Calculated properties

| Crystal | Space group | Case | Method | Remark | Computed lowest direct band-gap energy E_dir [eV] | lab value |
|---|---|---|---|---|---|---|
| Na2PtC2 | P-3m1, No. 164 | (11-20) surface plane, 9.1 Å thick film | HSE06@PBE | - | 0.862 | - |
| TlAlPAs | P3m1, No. 156 | (11-20) surface plane, 4.1 Å thick film | HSE06+D3(BJ) | - | 2.607 | - |
| B1 rubidium bromide | - | (110) surface plane, 14.5 Å thick film | PBE0@PBE | - | 5.697 | bulk RbBr (rocksalt, Fm-3m): band gap 7.4 eV |
| CsTlClI | P4mm, No. 99 | - | LDA | - | 2.348 | - |
| zincblende cadmium sulphide | F-43m, No. 216 | (110) surface plane, 6.3 Å thick film | LDA | - | 1.560 | bulk CdS (zincblende, F-43m): band gap 2.4 eV (300 K, direct) |
| InGaAlAs3 | Imm2, No. 44 | (010) surface plane, 4.2 Å thick film | HSE06@PBE | - | 2.016 | - |
| GaAlN2 | R3m, No. 160 | (11-20) surface plane, 6.3 Å thick film | PBE | - | 2.221 | - |
| Pb3HgSeTe3 | Amm2, No. 38 | (010) surface plane, 12.1 Å thick film | PBEsol | - | 0.961 | - |
| Cd2ZnTe3 | Cmc21, No. 36 | - | HSE06@PBE | - | 1.641 | - |
| Cd2AsCl | R3m, No. 160 | (11-20) surface plane, 6.6 Å thick film | PBEsol | - | 1.357 | - |
| Al2O3 | Pbcn | - | PBEsol | - | 5.395 | Al2O3 (hR10, R-3c): band gap 8.7 eV (ceramic, >99% purity) |
| Mg3SSeTe | P3m1, No. 156 | (11-20) surface plane, 6.4 Å thick film | PBE0@PBE | - | 3.834 | - |
| WMoS3Se | Pm, No. 6 | - | LDA | - | 1.340 | - |
| Ta2AsP | Imm2, No. 44 | (010) surface plane, 3.4 Å thick film | PBE | doubtful: the gap is so narrow that the bands may be crossed or inverted | 0.065 | - |
| In2GaP3 | Imm2, No. 44 | - | HSE06@PBE | - | 1.668 | - |
| GaAl3PAs3 | Cm, No. 8 | (010) surface plane, 10.0 Å thick film | WC | - | 1.129 | - |